Computed values

When an In atom (bonded to 6 O; 3.46 Å from the defect) at interstitial H (charge -1; as H on metal; nearest metals Zn at 1.6 Å, In at 2.6 Å, Zn at 2.7 Å, Ga at 3.1 Å and Zn at 3.1 Å) in a-In–Ga–Zn–O with cation ratio In:Ga:Zn = 5:1:6 is calculated with HSE06 on r2SCAN geometries (remark: such values missed their lab check, which had only other elements; a learned potential made the glass; usually not the lowest form at this charge; includes a lasting rearrangement of the glass), the ¹¹⁵In C_Q is -332 MHz.